Simulation summary

r²SCAN gives Lu$_{5}$Si$_{3}$C (space group P6$_{3}$/mcm) a net magnetic moment μ of 0.00 μB/atom.
r²SCANh gives MgZnSi$_{2}$As$_{4}$ (space group I$\bar{4}$) a net magnetic moment μ of 0.00 μB/atom.
r²SCAN predicts that Cs$_{12}$RhIr$_{3}$F$_{28}$ (space group Immm) (remark: the magnetic order is undecided) has a net magnetic moment μ of 0.09 μB/atom.
HSE06 predicts that Y$_{15}$Ag$_{16}$ScSe$_{32}$ (space group P1) has a net magnetic moment μ of 0.00 μB/atom.
r²SCAN predicts that TiTa$_{8}$W$_{2}$ (space group C2/m) (remark: the magnetic order is undecided) has a net magnetic moment μ of 0.00 μB/atom.
r²SCAN+D4 predicts that alpha-MoO$_{3}$ has a net magnetic moment μ of 0.00 μB/atom.
r²SCANh predicts that Bi$_{24}$Ga$_{7}$BO$_{48}$ (space group Cm) has a net magnetic moment μ of 0.00 μB/atom.
HSE06+D3 gives BiSb$_{3}$Se$_{6}$ (space group R3m) a net magnetic moment μ of 0.00 μB/atom.